Simulation summary

crystal & space group & functional & remark & formation energy [eV/atom] \\
\hline
CdMnOS & P4/nmm & DFT-PBEsol & not the ground state & -0.86 \\